Simulation summary

Within r2SCAN+rVV10, rhombohedral TiSnF6 (space group R-3) is found to have a density of 4.71 g/cm³ and a cohesive energy of 4.91 eV/atom.

perovskite CaSnO3 was studied in DFT-r2SCAN, where its density equals 5.55 g/cm³, its energy above competing phases equals -24 meV/atom and its cohesive energy equals 5.27 eV/atom. In the lab, it shows a density of 5.572 g/cm³ (perovskite type, X-ray cell volume).

Within DFT-PBEsol, rhombohedral K2TaNbO6 (space group R3m) is found to have a density of 5.84 g/cm³.

Within DFT-r2SCAN, cubic Ho2TcIn (space group Fm-3m) is found to have a density of 10.00 g/cm³, an energy above competing phases of 178 meV/atom and a states at Fermi level of 0.45 per eV per atom.

AgGaGeSe4 (space group I-4) was studied in r2SCAN+rVV10, where its density equals 5.29 g/cm³, its energy above competing phases equals -6 meV/atom and its cohesive energy equals 3.44 eV/atom. Experiment gives AgGaGeSe4 (tetragonal, I-42d) a density of 5.389 g/cm³ (calculated from X-ray cell).

Li3AgBr4 (space group Pm-3m) was studied in r2SCAN+rVV10, where its density equals 4.29 g/cm³, its energy above competing phases equals 22 meV/atom and its cohesive energy equals 3.13 eV/atom.

Within vdW-DF-cx, tetragonal TaNbS (space group P4/nmm) is found to have a density of 10.25 g/cm³, an energy above competing phases of 0 meV/atom and a states at Fermi level of 0.56 per eV per atom.

Within DFT-r2SCAN, hexagonal Ba2RhGe (space group P-6m2) is found to have a density of 5.87 g/cm³, a cohesive energy of 3.89 eV/atom and a states at Fermi level of 0.68 per eV per atom.

orthorhombic CsPd4P2 (space group Cmmm) was studied in DFT-PBE, where its density equals 6.63 g/cm³, its energy above competing phases equals 32 meV/atom, its cohesive energy equals 3.68 eV/atom and its states at Fermi level equals 0.58 per eV per atom.

Within r2SCAN+U, cubic Ba2CoTeO6 (space group Fm-3m) is found to have a density of 6.82 g/cm³ and an energy above competing phases of -61 meV/atom.

Within r2SCAN+rVV10, hexagonal Ba2IrPtBr (space group P-6m2) is found to have a density of 8.14 g/cm³, a cohesive energy of 5.13 eV/atom and a states at Fermi level of 0.336 per eV per atom.

monoclinic MoReO2Br4 (space group Cm) was studied in optB86b-vdW, where its density equals 6.19 g/cm³ and its states at Fermi level equals 0.341 per eV per atom.

cubic LaPtB (space group P213) was studied in DFT-r2SCAN, where its density equals 10.38 g/cm³, its energy above competing phases equals 185 meV/atom, its cohesive energy equals 6.09 eV/atom and its states at Fermi level equals 0.40 per eV per atom.

Within DFT-r2SCAN, orthorhombic RbAlF4 (space group Ima2) is found to have a density of 3.58 g/cm³, an energy above competing phases of 8 meV/atom and a cohesive energy of 4.95 eV/atom.

tetragonal SrIBrF (space group I4/mmm) was studied in DFT-r2SCAN, where its density equals 3.97 g/cm³ and its cohesive energy equals 3.78 eV/atom.

Within DFT-r2SCAN, monoclinic Hf3TiO8 (space group P2) is found to have a density of 8.40 g/cm³, an energy above competing phases of 33 meV/atom and a cohesive energy of 7.52 eV/atom.

Within DFT-r2SCAN, SrNb2O6 (space group P-3) is found to have a density of 4.72 g/cm³, an energy above competing phases of 26 meV/atom and a cohesive energy of 6.63 eV/atom. When SrNb2O6 (monoclinic, P21/c) is measured, the density is 5.11 g/cm³ (298 K).

Within DFT-r2SCAN, monoclinic TaO2(OCN) (space group P21) is found to have a density of 4.70 g/cm³, an energy above competing phases of 150 meV/atom and a cohesive energy of 6.61 eV/atom.

tetragonal Mg2NiH4 (space group I41/a) was studied in DFT-r2SCAN, where its density equals 2.33 g/cm³, its energy above competing phases equals 30 meV/atom and its cohesive energy equals 2.76 eV/atom. Measurements on Mg2NiH4 (C2/c) find a density of 2.685 g/cm³.

RhIrBeSi (space group F-43m) was studied in DFT-PBEsol, where its density equals 11.89 g/cm³ and its states at Fermi level equals 0.35 per eV per atom.